TASK gives an O vacancy near the interface of orthorhombic Hf0.5Zr0.5O2(100) on amorphous Al2O3 (0.0 Å into the amorphous Al2O3 from interface 1, at a site bonded to 2 Al + 1 Hf + 1 Zr) (remark: one site in one model; shallow levels aren't counted; a lower structure may be missing) a thermodynamically stable charge state at E_F = E_VBM of orthorhombic Hf0.5Zr0.5O2 of 2 e and a stable charge q for E_F at the CBM of orthorhombic Hf0.5Zr0.5O2 of -1 e.
r2SCAN predicts that wurtzite GaN co-doped with Zn (8.33% of cation sites) and Nb (4.17% of cation sites) (relaxed lattice parameters and positions (zero stress), one Ga42Zn4Nb2N48 SQS, no configurational averaging) (remark: not checked against measurements) has an electromechanical coupling coefficient k_t² of 1.7 %.
rev-vdW-DF2 with HSE06 band edges predicts that Cu on Pb's site in Pb2ZrTiO6 [R3m] (on the 3a site with 9 O neighbours at a mean 2.77 Å, with the pure elements as reservoirs) (remark: not checked against measurements) has a formation energy ΔE_f with the Fermi level at the center of the bandgap of 1.99 eV and a favoured charge state with the Fermi energy at the middle of the band gap of -1 e.
ωB97M-V//ωB97X-D3(BJ) gives gaseous MoMeCl⁺ (cation of: chloro(methyl)molybdenum) a spin multiplicity of the ground state of 4.